{"formula": "monoclinic In2Al2GaAs5", "sg": "C2", "xc": "DFT-PBEsol", "theoretical smallest direct gap [eV]": 0.650}
{"formula": "double perovskite Ba2NiMoO6", "sg": "Fm-3m", "xc": "DFT-PBEsol", "theoretical band gap [eV]": 0.66}